Computed values

Q: What does DFT-HSE06 give for Ba2LaPt3Sn3 (space group R32) (remark: doubtful: the cell and its end members may not have kept one structure)?
A: The energy of mixing from BaPtSn and LaPtSn in the P-6m2 structure is 39.71 meV/atom.